Calculated properties

Task: estimate the r²SCAN+U result for the (10-1) facet of VTiO4 (No. 14) (2 O termination above TiV).
Answer: surface energy 0.9 J/m2

Q: What does r²SCAN+rVV10 give for the (010) facet of Au2Sb3Xe2F19 (No. 2) (half a layer of F termination above Xe)?
A: The surface energy is 0.3 J/m2.

Task: estimate the r²SCAN+U result for the (010) facet of CrCa2SbO6 (No. 14) (2 O termination above Ca).
Answer: surface energy 1.6 J/m2

Q: What does r²SCAN+rVV10 give for the (101) facet of GaHg2CuTe4 (No. 121) (half a layer of Cu termination above Te)?
A: The surface energy is 0.4 J/m2.

Task: estimate the r²SCAN+rVV10 result for the (001) facet of indium monobismuthide (No. 129) (Bi termination above 2 In).
Answer: surface energy 0.3 J/m2

Q: What does r²SCAN give for the (10-1) surface of AgHgVO4 (C2) (ending in O over O)?
A: The surface energy is 0.4 J/m2.

Q: What does r²SCAN give for the (10-10) surface of BaCu2GeS4 (P3121) (ending in S over S and BaCu)?
A: The surface energy is 0.6 J/m2.

Q: What does r²SCAN+rVV10 give for the (001) facet of niobium(IV) fluoride (No. 139) (F termination above NbF2)?
A: The surface energy is 0.2 J/m2.

Q: What does r²SCAN give for the (11-20) facet of MnMg3H7 (No. 194) (half a layer of H termination above Mg3MnH3)?
A: The surface energy is 0.7 J/m2.

Task: estimate the r²SCAN result for the (021) facet of beta-dirubidium oxalate (O termination above Rb).
Answer: surface energy 0.2 J/m2

Q: What does r²SCAN+rVV10 give for the (10-1) facet of diindium pentatelluride (No. 12) (half a layer of Te termination above Te and Te)?
A: The surface energy is 0.2 J/m2.

Task: estimate the r²SCAN result for the (10-14) facet of ordered Ga0.5Al0.5BO3 (No. 148) (2 O termination above GaAlB2O2).
Answer: surface energy 1.0 J/m2

Task: estimate the r²SCAN result for the (101) facet of Al3La2Ge4 (No. 64) (La termination above Ge).
Answer: surface energy 0.8 J/m2

Q: What does r²SCAN give for the (10-10) facet of Ir3LaGe2 (No. 191) (half a layer of LaIr termination above Ge)?
A: The surface energy is 1.8 J/m2.

Q: What does r²SCAN give for the (10-10) facet of SnNi3 (No. 194) (NiSn termination above 2 Ni)?
A: The surface energy is 1.5 J/m2.

Q: What does r²SCAN+U give for the (100) facet of Fe2K4O5 (No. 14) (K termination above O)?
A: The surface energy is 0.4 J/m2.